Simulation summary

tetragonal Rb2CdI2Cl2 (I4/mmm, No. 139) | PET-MAD-S 1.6 (machine-learned potential) (remark: doubtful: the cell and its end members may not have kept one structure) | energy of mixing from Rb2CdCl4 and Rb2CdI4 in the I4/mmm structure: -45.25 meV/atom